Computed values

| compound | space group | system | theory | density of states within about 0.4 eV of the Fermi level [states/eV per atom] |
|---|---|---|---|---|
| ZrMoSeTe$_3$ | P3m1 | tellurium-site antimony (Sb$_{\mathrm{Te}}$) (site 3 of 3), 1 in 12 | r2SCAN+SOC | 0.417 |